First-principles data

With r2SCAN, we obtain for Hg1 Li1 S1 (space group No. 139) a net magnetic moment μ of 0.00 μ_B/atom. With r2SCAN, we obtain for O3 Pb1 Rb2 Sn1 (space group No. 160) a net magnetic moment μ of 0.00 μ_B/atom. Calculations on Bi4 Sr1 Y3 (space group No. 221) with r2SCAN yield a net magnetic moment μ of 0.00 μ_B/atom. With HSE06+D3, we obtain for Br2 Sn2 Te1 (space group No. 166) a net magnetic moment μ of 0.00 μ_B/atom. Calculations on B1 Hf2 N1 (space group No. 166) with r2SCAN yield a net magnetic moment μ of 0.00 μ_B/atom. Calculations on pyrite-type OsO2 with r2SCAN yield a net magnetic moment μ of 0.00 μ_B/atom. Calculations on C1 Re2 Si1 Y1 (space group No. 63) with r2SCAN yield a net magnetic moment μ of 0.00 μ_B/atom. Calculations on Ba1 N4 Sr2 U1 (space group No. 42) with r2SCAN yield a net magnetic moment μ of 0.00 μ_B/atom.